Task: estimate the r2SCAN-D4/SMD//B3LYP-D4 result for the aqueous cleavage of the Zr-N bond of Zr(OH)3-NH2 (a cluster model of the oxidised surface of a nitride of Zr) by HF2⁻ (3 further explicit waters, etchant at 1 mol/L, a path on which the metal first binds the new group) (remark: this method missed its lab check; includes the metal's uptake of water; the metal may hold too few waters).
Answer: free energy of the product complex with respect to the isolated reactants at 25 °C -146.1 kJ mol⁻¹

Task: estimate the transition-state theory on optB88-vdW//r2SCAN+rVV10 result for bis(tert-butylimido)bis(dimethylamido)molybdenum adsorbed on a full inhibitor layer of ethanol (bound by EtOH → C2H5O* + ½ H2; 6.7 per nm²), less one molecule per cell, on clean W(110) surface (1.48 nm² supercell, gas pressure 10 Pa) (remark: not checked against measurements; the reference layer relaxed to a lower form; with estimated vibrations).
Answer: lg θ_eq for molecular adsorption at 250 °C, with no reactions considered -6.6

Q: What does RPBE + defect scattering theory give for orthorhombic PdSi (Pnma) (remark: not checked against measurements; this defect holds the excess only above a site fraction of about 5e-03 at 400 °C)?
A: The residual resistivity per at.% excess Si in the dilute limit, with Si_Pd antisite defects is 33.8 uOhm cm.

Q: What does optB88-vdW//rev-vdW-DF2 give for the reaction Pt(CH3)3(Cp)* + H* → Pt(CH3)3* + CpH* on Si-terminated PtSi(011) (axes b < a < c) (remark: this method puts whole depositions too far uphill)?
A: The reaction energy at infinite separation of the adsorbed species is -2.24 eV.